dolomite-type BaTi(BO3)2
functional: r2SCAN+rVV10
formation energy: -3.1 eV per atom

PrRh2B2 in Fddd
functional: r2SCAN
volume: 15 Å³ per atom

Si(111) terminated with 2/3 I and 1/3 CH3 under −2% strain
functional: PBEsol
grafting energy: -0.272 eV per site

Pr5Fe2B6 in R-3m
functional: r2SCAN
remark: 4f moments left out
magnetic moment: 0.0 μB per atom